DFT results

W2Ti in No. 164 / AM05 / formation energy -0.1 eV per atom
Au2TlBiCl6 in R-3 / MACE-MPA-0 (machine-learned potential) / formation energy -0.7 eV per atom
ZnCu2SiSe2Te2 in No. 42 / PET-MAD-S 1.6+D3(BJ) (machine-learned potential) / formation energy -0.3 eV per atom
Zn3Pd2Sc in No. 191 / GGA-PBEsol / formation energy -0.6 eV per atom
MgSc2Si2 in No. 127 / r²SCAN / formation energy -0.7 eV per atom
NiPtGe in F-43m / PET-OMat-S (machine-learned potential) / formation energy -0.3 eV per atom
TaNiIr2 in I-4m2 / GGA-PBEsol / formation energy -0.4 eV per atom
CuRu2Hf3 in No. 123 / SevenNet-l3i5 (machine-learned potential) / formation energy -0.6 eV per atom
ordered In1.5Ga0.5S1.5Se1.5 in No. 146 / SevenNet-l3i5 (machine-learned potential) / formation energy -0.4 eV per atom
ZnAu2GeS4 in No. 82 / r²SCAN / formation energy -0.3 eV per atom
Lu2Ba3O7 in No. 139 / DFT-LDA (remark: doubtful: it includes the strain energy of another functional's geometry) / formation energy -3.1 eV per atom
Cd3ZnSeTe3 in Cm / r²SCAN / formation energy -0.6 eV per atom
FeNbV2 in No. 225 / SevenNet-0 (machine-learned potential) / formation energy 0.0 eV per atom
Pt4Ir in No. 87 / r²SCAN / formation energy 0.1 eV per atom
CuSiP2 in No. 122 / HSE / formation energy -0.1 eV per atom
BiTlLi2I4Br2 in No. 1 / MACE-MPA-0+D3(BJ) (machine-learned potential) / formation energy -1.2 eV per atom
SnCdCu2STe3 in No. 8 / rev-vdW-DF2 (remark: doubtful: it includes the strain energy of another functional's geometry) / formation energy -0.2 eV per atom
SrS3 in No. 41 / PET-OMat-S+D3(BJ) (machine-learned potential) / formation energy -1.2 eV per atom
TiBiO3 in No. 167 / vdW-DF-cx (remark: doubtful: it includes the strain energy of another functional's geometry) / formation energy -2.2 eV per atom
Mg3Pb4S7 in R-3m / optB86b-vdW (remark: doubtful: it includes the strain energy of another functional's geometry) / formation energy -1.0 eV per atom
Au2HgSiTe4 in I-42m / vdW-DF3-opt2 / formation energy 0.0 eV per atom
SnNi2Ta2 in No. 65 / HSE / formation energy -0.1 eV per atom
ZnIr2La2 in No. 71 / PET-OMat-S (machine-learned potential) / formation energy -0.7 eV per atom
AgCuNi2C8N8 in No. 38 / DFT-LDA (remark: doubtful: it includes the strain energy of another functional's geometry) / formation energy 0.5 eV per atom
ordered Ge0.2Si0.8C in No. 160 / DFT-LDA (remark: doubtful: it includes the strain energy of another functional's geometry) / formation energy -0.1 eV per atom
In4NSb2As in No. 8 / MACE-MPA-0 (machine-learned potential) / formation energy 0.0 eV per atom
ordered Cs0.5Rb1.5AuBi in No. 6 / r²SCAN / formation energy -0.5 eV per atom
ZnAgTi2 in No. 139 / GGA-PBEsol / formation energy -0.1 eV per atom
In3PSb2 in No. 25 / GGA-PBEsol / formation energy -0.1 eV per atom
AuFe4Zr in No. 216 / MACE-MPA-0 (machine-learned potential) / formation energy -0.2 eV per atom
CoNiTa in No. 194 / MACE-MPA-0 (machine-learned potential) / formation energy -0.2 eV per atom
Hg2KBSe2S2 in No. 31 / r²SCAN / formation energy -0.5 eV per atom